Simulation summary

## amorphous InGaZnO4 with an amorphous SiO2 overlayer, added O atom (bonded to 2 Zn at 1.93 to 2.05 Å and 2 In at 2.13 to 2.23 Å; 6.2 Å into the amorphous InGaZnO4 from the interface) at interstitial O (charge 0; 6.2 Å into the amorphous InGaZnO4 from the interface) in a stack
PBEsol ΔSCF on HSE06 geometries results
remark: atoms' shifts narrowly missed their lab check; one small model of the interface; includes a wider rearrangement of the stack; atoms move off their sites
core-level O 1s binding-energy shift (relative to the mean line inside the amorphous InGaZnO4 without the defect): -0.45 eV
initial-state part of the O 1s shift (relative to the mean line inside the amorphous InGaZnO4 without the defect): -0.45 eV
final-state (screening) part of the O 1s shift (relative to the mean line inside the amorphous InGaZnO4 without the defect): 0.00 eV

## HfO2 on Si(001) with an interfacial SiO2 layer, O atom (bonded to 2 Hf at 1.95 to 2.06 Å with an angle of 107°; 2.0 Å from the defect's centre; 3.1 Å into the amorphous HfO2 from the SiO2/HfO2 interface nearest the channel's upper face) at an O vacancy (charge +2; 4.5 Å into the amorphous HfO2 from the SiO2/HfO2 interface nearest the channel's upper face) in a stack
PBEsol ΔSCF on HSE06 geometries results
remark: atoms' shifts narrowly missed their lab check; one small model of the interface; includes a wider rearrangement of the stack; a final state kept from drawing electrons into an empty level; includes this model's interface dipole
core-level O 1s binding-energy shift (relative to the mean line inside the amorphous SiO2 on the channel's upper face without the defect): -2.13 eV
initial-state part of the O 1s shift (relative to the mean line inside the amorphous SiO2 on the channel's upper face without the defect): -0.68 eV
final-state (screening) part of the O 1s shift (relative to the mean line inside the amorphous SiO2 on the channel's upper face without the defect): -1.45 eV

## Si3N4 with an overlayer of SiO2, O atom (bonded to 2 Si at 1.61 Å with an angle of 149°; 4.4 Å from the defect's centre; 3.8 Å into the amorphous SiO2 from the interface) at a Si dangling bond (backed by two N and one O) with added O (charge -1; 0.1 Å into the amorphous Si3N4 from the interface) in a stack
HSE06 ΔSCF results
remark: atoms' shifts narrowly missed their lab check; one small model of the interface; a lower structure may be missing
core-level O 1s binding-energy shift (relative to the same atom without the defect): -0.43 eV

## gallium zinc oxide (amorphous, 1 Ga per 5 Zn), O atom (neighbours Zn at 1.92 Å (which has 4 O), Zn at 1.94 Å (4 O), Zn at 1.99 Å (4 O), Zn at 2.03 Å (4 O)), pristine, quenched model 6
r2SCAN ΔSCF results
remark: not checked against measurements; a learned potential made the glass
core-level O 1s binding-energy shift (relative to its element's mean in the defect-free film): 0.40 eV